First-principles data

When C4H8Cl2O2Sn [#14] is calculated with r2SCAN+SOC, the valence-band spin splitting is 0.00 meV, the valence-band spin-splitting coefficient α is 0.00 eV Å, the CB spin splitting is 0.00 meV and the conduction-band spin-splitting constant α is 0.00 eV Å.
When AuNiNb2 [#123] is calculated with DFT (r2SCAN), the atomic volume is 16 Å3/atom.
We ran DFT (r2SCAN) on ScHf [P-6m2] and found that its lightness in the CIE L*a*b* color space is 79, its CIE 1976 a* coordinate is -1, its yellowness (b*) is 1 and its chroma (C*ab) is 2.
We ran DFT (r2SCAN) on Zn9Rh4Ti11 [#65] and found that its atomic volume is 15 Å3/atom.
We ran DFT (r2SCAN) on Ti3RhPtIn3 [P-6] and found that its Ti 3d orbital occupancy per atom is 2.8, its normalized first moment of the occupied Ti 3d projected density of states about EF is -2.02 eV, its Rh 4d orbital occupancy per atom is 8.3, its normalized first moment of the occupied Rh 4d projected density of states about EF is -3.23 eV, its Pt 5d orbital occupancy per atom is 8.9 and its normalized first moment of the occupied Pt 5d projected density of states about EF is -4.13 eV.
When Mg2Al2S5 [P-3m1] is calculated with r2SCAN+rVV10, the basal-plane hole effective mass is 1.4 m0.
We ran r2SCAN+rVV10 on SrCsAsS4 [#11] and found that its mh* along b is 0.50 m0 and its valence-band hole effective mass at an angle of 3° to a is 13 m0.
We ran r2SCAN+rVV10 on La6Si2Te3S [#12] and found that its mean imaginary dielectric constant ε₂ due to interband transitions at wavelengths of 800 to 2500 nm is 5.8.
When GaIn2Ca2 [#12] is calculated with DFT (r2SCAN), the average Bader volume per Ca atom is 16.0 Å³, the average Bader volume per In atom is 36.9 Å³ and the average Bader volume per Ga atom is 28.1 Å³.
We ran r2SCAN+rVV10 shifted to the HSE06 gap on MgPb3Cl8 [#166] and found that its threshold energy for direct absorption of 1 per micrometer is 4.43 eV, its calculated absorption threshold measured from the band-gap energy is 0.26 eV, its threshold energy for direct absorption of 10 per micrometer is 5.04 eV, its α at 589 nm (direct transitions only) is 0.00 per μm and its ideal solar cell efficiency for a 0.5 μm thick absorber with direct absorption only is 0.0 %.
When Au4Mn [#139] is calculated with DFT (r2SCAN), the average Bader volume per Mn atom is 10.8 Å³ and the average Bader volume per Au atom is 18.7 Å³.
When HfGeMoO6 [P42nm] is calculated with hybrid DFT (HSE06), the max. abs. magnetic moment per Mo atom (within atomic spheres) is 1.09 μ_B.
We ran r2SCAN+rVV10 shifted to the HSE06 gap on ULa2Tl3Te6 [#12] and found that its calculated absorption threshold measured from the band-gap energy is 0.03 eV, its threshold energy for direct absorption of 10 per micrometer is 3.12 eV, its α at 589 nm (direct transitions only) is 3.2 per μm and its ideal solar cell efficiency for a 0.5 μm thick absorber with direct absorption only is 32.3 %.
We ran r2SCAN+rVV10 on La8P3Se4S [#166] (remark: metallic, and in good metals electrons carry most of the heat) and found that its bulk modulus divided by modulus of rigidity is 1.79, its longitudinal speed of sound is 4.80 km/s, its sound velocity vT (shear mode) is 2.72 km/s, its Debye-averaged speed of sound is 3.02 km/s, its Debye temperature TD is 298 K and its κph,min is 0.62 W m-1 K-1.
When Mo2CaO4 [#8] is calculated with r2SCAN+U, the magnetic moment per atom is 0.1 Bohr magnetons per atom.
We ran DFT (r2SCAN) on Al2Ir2CoMnTi2 [#115] and found that its elastic shear modulus is 86.4 GPa, its Young modulus is 222 GPa, its Poisson's coefficient ν is 0.28, its calculated density is 9.67 g/cc, its B is 171 GPa and its elastic anisotropy index Aᵁ is 1.6.